crystal; space group; method; longitudinal acoustic velocity (polycrystalline average) [km s⁻¹]; transverse sound velocity vt of the polycrystalline aggregate [km s⁻¹]; ΘD (elastic) [K]
Mo6IrPt; Pm-3; DFT-PBEsol; 5.720; 2.758; 373.3
Y2PtCd; Fm-3m, #225; PET-OMAD-S (machine-learned potential); 3.856; 1.932; 229.5
TiRu3C; Pm-3m, #221; MACE-MPA-0 (machine-learned potential); 6.794; 3.379; 479.8
Ru4Al3Ge; Im-3m; DFT-PBEsol; 6.640; 3.659; 514.2